DFT results

Within LDA, Br substituting for S (3-fold site) in Ta4AlS8 (F-43m) (12.5% Br) is found to have a density of states within about 0.4 eV of the Fermi energy of 0.245 states/eV per atom.
Within r2SCAN, Pt incorporated on the Zr sublattice in rock-salt ZrN (1 of 27 replaced) (remark: doubtful) is found to have a substitutional energy of 5.31 eV.